* CrSe2 (P-3m1): r2SCAN+rVV10 rms displacement at 298 K (Cr, c) 0.108 Å, rms displacement at 298 K (Cr, perpendicular to c) 0.117 Å, rms displacement at 298 K (Se, c) 0.118 Å, rms displacement at 298 K (Se, perpendicular to c) 0.098 Å
* monoclinic Cu2CdGeTe3Se (Cm): r2SCAN+rVV10 vibrational free energy (50 K) 22 meV/atom, vibrational free energy (100 K) 16 meV/atom, vibrational free energy (200 K) -10 meV/atom, vibrational free energy (298 K) -48 meV/atom, vibrational free energy (600 K) -207 meV/atom, vibrational free energy (1000 K) -477 meV/atom
* monoclinic MgP2O6 (C2/c): r²SCAN mean phonon frequency (Mg) 319 cm-1, mean phonon frequency (P) 648 cm-1, mean phonon frequency (O) 541 cm-1
* monoclinic YNbO4 (P2/c): r²SCAN (remark: without LO-TO splitting) highest zone-center phonon 805 cm⁻¹; vs observed: YNbO4 (M fergusonite (monoclinic), C2/c): highest zone-centre phonon = 815 cm⁻¹ (powder, Raman-active modes only, Raman spectroscopy)
* cubic WO2 (Fm-3m): r2SCAN+U strongest Raman line 625 cm-1
* orthorhombic LaMg2TaN4 (Pmn2_1), calculated at 300 K: r²SCAN lattice thermal conductivity within one 100 nm grain (a) 6.4 W/(m K), lattice thermal conductivity within one 100 nm grain (b) 2.7 W/(m K), lattice thermal conductivity within one 100 nm grain (c) 4.4 W/(m K)
* triclinic NbS2F2 (P-1), calculated at 300 K: r2SCAN+rVV10 median speed (heat carriers along the best direction) 3.6 km/s, median lifetime (heat carriers along the best direction) 17 ps
* orthorhombic BaY2O4 (Cmcm): r²SCAN isochoric specific heat at 298 K 0.391 J/(g K)